LaH₂F (P6/mmm), uniaxial [11-20] strain of +0.8% by SevenNet-0 (machine-learned potential) -> lowest optical phonon at the zone centre (negative if imaginary) 53.34 cm⁻¹
Ge₃Si (R3m), +1.2% (11-20) biaxial strain by DFT-PBEsol -> lowest optical phonon at the zone centre (negative if imaginary) 66.65 cm⁻¹
ZnHgSeTe (R3m), fixed CdHgSeTe cell by DFT-PBE -> lowest optical phonon at the zone centre (negative if imaginary) 31.82 cm⁻¹
Ge₂SSe, two-dimensional crystal, biaxial strain ε∥ = +0.5% by PET-OMat-S (machine-learned potential) (remark: doubtful: it relaxed to a cell whose proportions differ from the given one's by over 8%) -> lowest optical phonon at the zone centre (negative if imaginary) 74.38 cm⁻¹
Ti₃Co₃Cu₂Al₄ (C222) by MACE-MPA-0 (machine-learned potential) -> lowest optical phonon at the zone centre (negative if imaginary) -45.52 cm⁻¹
marcasite-type FeSe2 (Pnnm) by PET-OMat-S (machine-learned potential) -> lowest optical phonon at the zone centre (negative if imaginary) 147.0 cm⁻¹
SrAgNiAs₂ (I-4m2), +2% (001) biaxial strain by DFT-PBEsol -> lowest optical phonon at the zone centre (negative if imaginary) 10.23 cm⁻¹
GaAl₂PAs₂ (P3m1), uniaxial [0001] strain of -1.5% by DFT-PBE -> lowest optical phonon at the zone centre (negative if imaginary) 61.53 cm⁻¹
CoV₂S₂Se₂ (Cm) by PET-OMat-S (machine-learned potential) -> lowest optical phonon at the zone centre (negative if imaginary) 126.9 cm⁻¹
Ga₅AlAs₆ (Pm) by GFN1-xTB (tight binding) -> lowest optical phonon at the zone centre (negative if imaginary) 44.21 cm⁻¹
Ba2HfMnO6 (P4/mmm) by SevenNet-l3i5 (machine-learned potential) (remark: not the ground state) -> lowest optical phonon at the zone centre (negative if imaginary) -166.7 cm⁻¹
Cd₂Hg₂S₃Se (P3m1), +1% (10-10) biaxial strain by Stillinger-Weber (force field) -> lowest optical phonon at the zone centre (negative if imaginary) 43.37 cm⁻¹
InHF₂ (P4/mmm), +3% (001) biaxial strain by DFT-PBE -> lowest optical phonon at the zone centre (negative if imaginary) 101.5 cm⁻¹, mean electronic relative permittivity 2.871
wurtzite AlAs (P63mc) by PET-OMAD-S (machine-learned potential) -> lowest optical phonon at the zone centre (negative if imaginary) 63.43 cm⁻¹
AgZn5AlSn (R3m) by PET-OMat-S (machine-learned potential) -> lowest optical phonon at the zone centre (negative if imaginary) 37.85 cm⁻¹
GeSi₂ (I-4m2), -0.5% (001) biaxial strain by MACE-MPA-0 (machine-learned potential) -> lowest optical phonon at the zone centre (negative if imaginary) 105.5 cm⁻¹
Ti₂CdPb (Pmmm), -1.5% (001) biaxial strain by WC -> lowest optical phonon at the zone centre (negative if imaginary) 73.42 cm⁻¹
zinc silicon nitride (P3m1) by DFT-PBE -> lowest optical phonon at the zone centre (negative if imaginary) 163.3 cm⁻¹
B27 titanium monosilicide, uniaxial [001] strain of +2% by PET-OMat-S (machine-learned potential) -> lowest optical phonon at the zone centre (negative if imaginary) 157.7 cm⁻¹
Ta2MoN3 (P3) by MACE-MPA-0 (machine-learned potential) -> lowest optical phonon at the zone centre (negative if imaginary) 67.29 cm⁻¹
chalcopyrite BeSiN2 (I-42d), +1.6% uniaxial strain along [001], other dimensions held by DFT-PBEsol -> lowest optical phonon at the zone centre (negative if imaginary) 429.8 cm⁻¹, mean electronic relative permittivity 4.634, long-wavelength refractive index (mean over directions) 2.153, birefringence (extraordinary less ordinary index) 0.016
ε-TiH2 (I4/mmm), +1% biaxial strain in the (110) plane by DFT-PBEsol -> lowest optical phonon at the zone centre (negative if imaginary) 1136 cm⁻¹
AlCu (R-3m), uniaxial [0001] strain of -1.2% by PET-OMat-S (machine-learned potential) -> lowest optical phonon at the zone centre (negative if imaginary) 167.8 cm⁻¹
Zr₂Sn₃Al₃ (P-4m2) by PET-OMAD-S (machine-learned potential) -> lowest optical phonon at the zone centre (negative if imaginary) -38.01 cm⁻¹
wurtzite silicon carbide, -0.75% (0001) biaxial strain by DFT-PBEsol -> lowest optical phonon at the zone centre (negative if imaginary) 252.9 cm⁻¹
Mg3ZnO4 (P21/m) by DFT-PBE -> lowest optical phonon at the zone centre (negative if imaginary) 117.1 cm⁻¹, mean electronic relative permittivity 3.600
strontium digallide (P6/mmm), uniaxial [1-100] strain of +1.6% by DFT (r2SCAN) -> lowest optical phonon at the zone centre (negative if imaginary) 81.90 cm⁻¹
InSbSeTe₂, two-dimensional crystal by PET-MAD-S 1.6+D3(BJ) (machine-learned potential) -> lowest optical phonon at the zone centre (negative if imaginary) 12.75 cm⁻¹
cubic cesium tin bromide, uniaxial [110] strain of +2% by PET-OMat-S (machine-learned potential) -> lowest optical phonon at the zone centre (negative if imaginary) -27.34 cm⁻¹
Al₅P₄As (Imm2) by SevenNet-l3i5 (machine-learned potential) -> lowest optical phonon at the zone centre (negative if imaginary) 87.34 cm⁻¹
WSSe (P-6m2), -0.8% (0001) biaxial strain by PBE+D3(BJ) -> lowest optical phonon at the zone centre (negative if imaginary) 19.96 cm⁻¹
LiBaAs (P-6m2), (0001) biaxial strain, ε∥ = +2.4%, ε⊥ = 0 by DFT-PBE -> lowest optical phonon at the zone centre (negative if imaginary) 67.10 cm⁻¹